Simulation summary

We ran DFT (PBEsol) on Sb diffusion within the Σ5 symmetric tilt grain boundary with (210) boundary plane and [001] tilt axis in fcc Rh (remark: the same calculation in r2SCAN missed its lab check) and found that its total activation energy for diffusion along [001] is 2.12 eV, its total activation energy for diffusion along [1-20] is 2.88 eV, its minimum activation energy over directions, referenced to bulk diffusion is -1.58 eV and its segregation-corrected activation energy difference, Qgb + E_seg − Q_bulk (easiest direction) is -2.37 eV.

We ran DFT (PBEsol) on F diffusion along the Σ13 (31-40)[0001] symmetric tilt grain boundary in hcp Ru (remark: the same calculation in r2SCAN missed its lab check) and found that its total activation energy for diffusion along [0001] is 1.28 eV, its total activation energy for diffusion along [5-720] is 1.97 eV, its minimum activation energy over directions, referenced to bulk diffusion is -0.64 eV and its segregation-corrected activation energy difference, Qgb + E_seg − Q_bulk (easiest direction) is -2.58 eV.